At the HSE06-D3(BJ)//r2SCAN+rVV10 level, the reaction O-W(NtBu)2(NMe2)* + H2O2 → O-W(NtBu)2(OOH)* + HNMe2 (co-reactant's ligand exchange; following O-H* + W(NtBu)2(NMe2)2 → O-W(NtBu)2(NMe2)* + HNMe2; the grafted W is bonded to one O of the surface) on α-cristobalite SiO2(101) with 4.9 single silanols per nm² (1.63 nm² cell) shows a computed gap of the thin slab with its surface states (before the step) of 5.08 eV, a highest occupied level of the slab (before the step, relative to vacuum) of -6.15 eV, a lowest unoccupied level of the slab (before the step, relative to vacuum) of -1.07 eV, a computed gap of the thin slab with its surface states (at the transition state) of 4.71 eV, a computed gap of the thin slab with its surface states (after the step, with any gaseous product gone) of 4.98 eV and a highest occupied level of the slab (after the step, with any gaseous product gone, relative to vacuum) of -6.58 eV.